DFT results

formula, space group, method, ΔE_f [eV atom⁻¹]
SrLa₃Mg₄, P4/mmm, mBEEF, -0.09
Li2HgSiSTe3, Cm, HSE06, -0.65
BaCd₂Pd, Cmcm, r2SCAN, -0.52
Au₅NiP, P4/mmm, PBEsol, 0.16